{"formula": "Ge1 Si1 W1", "sg": "Pmmn", "case": "(010) surface plane, 4.0-Å-thick slab", "xc": "DFT (PBEsol)", "surface energy [J/m²]": 2.13}
{"formula": "Cs1 Mn1 P1", "sg": "P4/nmm", "case": "(100) surface plane, 9.5-Å-thick slab", "xc": "DFT (PBEsol)", "surface energy [J/m²]": 0.58}
{"formula": "Hf4AuCu", "sg": "C2/m", "case": "(100) surface, 11.4 Å film", "xc": "PET-OMAD-S (machine-learned potential)", "surface energy [J/m²]": 2.42}
{"formula": "Zr3WRu2Si3", "sg": "Amm2", "case": "(010) surface, 11.8 Å film", "xc": "DFT (PBE)", "remark": "doubtful: it includes the strain energy of another functional's geometry", "surface energy [J/m²]": 2.48}
{"formula": "δ′-NbN", "sg": "P63/mmc", "case": "(11-20) surface plane, 4.5-Å-thick slab", "xc": "r2SCAN+D3(BJ)", "surface energy [J/m²]": 3.24}
{"formula": "Li1 Sc1", "sg": "P4/nmm", "case": "(100) surface plane, 4.8-Å-thick slab", "xc": "BLYP", "remark": "doubtful: it includes the strain energy of another functional's geometry", "surface energy [J/m²]": 0.71}
{"formula": "fcc Ru", "case": "(311) surface plane, 4.6-Å-thick slab", "xc": "PET-MAD-S 1.6 (machine-learned potential)", "surface energy [J/m²]": 2.96}
{"formula": "C1 N2 Nb2 Ti1", "sg": "P-3m1", "case": "(10-10) surface plane, 10.7-Å-thick slab", "xc": "MACE-MPA-0 (machine-learned potential)", "surface energy [J/m²]": 2.18}
{"formula": "Mg5Pb", "sg": "P-62m", "case": "(10-10) surface, 19.3 Å film", "xc": "PET-MAD-S 1.6 (machine-learned potential)", "surface energy [J/m²]": 0.77}
{"formula": "Ga2 H2 Sr1", "sg": "P-3m1", "case": "(11-20) surface plane, 4.4-Å-thick slab", "xc": "MS2", "remark": "doubtful: it includes the strain energy of another functional's geometry", "surface energy [J/m²]": 0.90}
{"formula": "ordered NiS0.5Se0.5", "sg": "P-6m2", "case": "(11-20) surface plane, 7.1-Å-thick slab", "xc": "PET-OMat-S (machine-learned potential)", "surface energy [J/m²]": 0.25}
{"formula": "Ag1 Ti3", "sg": "Pm-3m", "case": "(111) surface plane, 7.0-Å-thick slab", "xc": "EAM (force field)", "surface energy [J/m²]": 1.20}
{"formula": "Fe1 Pt1 Si2", "sg": "P21", "case": "(001) surface plane, 4.7-Å-thick slab", "xc": "revPBE", "remark": "doubtful: it includes the strain energy of another functional's geometry", "surface energy [J/m²]": 0.82}
{"formula": "Ir", "case": "(001) surface plane, 15.3-Å-thick slab", "xc": "DFT (PBE)", "remark": "doubtful: it includes the strain energy of another functional's geometry", "surface energy [J/m²]": 2.79}
{"formula": "ordered In0.5Ga0.5As", "sg": "P3m1", "case": "(11-20) surface plane, 4.1-Å-thick slab", "xc": "PET-OMat-S (machine-learned potential)", "surface energy [J/m²]": 0.35}
{"formula": "Ag1 W2", "sg": "P-3m1", "case": "(11-20) surface plane, 6.9-Å-thick slab", "xc": "DFT (LDA)", "remark": "doubtful: it includes the strain energy of another functional's geometry", "surface energy [J/m²]": 2.84}